r2SCAN predicts that the (10-10) surface of ScRuIn (P-62m) (17.5 Å film) has a calculated band gap E$_g$ of 0.00 eV.

PBEsol predicts that Ba3SrO8 (Immm) has a relative permittivity ε$_r$ (electronic contribution, averaged over directions) of 3.610 and a long-wavelength index of refraction (isotropic average) of 1.900.

r2SCAN gives the $\mathrm{Zn_{Ni}}$ defect in rhombohedral Ni$_3$CuS$_8$ (R$\bar{3}$, #148) (site fraction 1/6) a lattice parameter a of 8.122 Å, a unit-cell parameter c of 9.931 Å, a ⟨d$_{NN}$⟩ (dopant site, 6-fold coordination) of 2.497 Å and a relative change in mean atomic volume of 5.331 %.

PBEsol predicts that Pt substituting for Ir in IrCoCu2Al6 (P3m1) (1 in 4) has a DOS within ~0.4 eV of E$_F$ of 0.270 states/eV per atom.

HSE06 predicts that monoclinic GaAlBAs$_3$ (Cm, #8) has a V/N of 19.5 Å3/atom.

r2SCAN predicts that Y3PdAl3Si2 (P-62m) has a lattice parameter a of 6.880 Å, a unit-cell parameter c of 4.255 Å, a crystal density of 4.857 g/cc, a nearest-neighbor distance averaged over all atoms of 2.746 Å and a minimum atomic pair distance r$_{min}$ of 2.680 Å.

optB88-vdW gives orthorhombic Ta$_6$MoW$_4$Co (Imm2, #44) (remark: doubtful: it includes the strain energy of another functional's geometry) an energy of mixing ΔE$_{mix}$ (reference states: Ta$_6$Mo$_5$Co and Ta$_6$W$_5$Co, both in space group Immm) of 2.289 meV per atom.

r2SCAN gives Bi substituting for W in Nb4WC2N3 (P-6m2) (1 in 4) a DOS within ~0.4 eV of E$_F$ of 0.407 states/eV per atom.

LDA gives tetragonal Si$_2$C(110) (I4$_1$/amd, #141) (4.6 Å thick film) a DOS within ~0.2 eV of E$_F$ of 0.197 states/eV per atom.

PBEsol gives the $\mathrm{Zr_{Co}}^{0}$ defect in orthorhombic Zr$_4$CoCu$_3$ (Pmm2, #25) (32-atom cell, μ$_i$ = μ$_i$(pure element)) a formation energy of 1.67 eV.

PET-MAD-S 1.6 (machine-learned potential) predicts that the $\mathrm{Fr_{i}}^{0}$ defect in orthorhombic FrAgS (Cmcm, #63) (24-atom cell, μ$_i$ = μ$_i$(pure element)) (remark: doubtful: it relaxed to a cell whose proportions differ from the given one's by over 8%) has a formation energy of 1.56 eV.

r2SCAN gives the $\mathrm{P_{Te}}$ defect in trigonal Sc$_6$RuTe$_2$ (P31m, #157) (site fraction 1/6) a substitutional energy of -0.44 eV.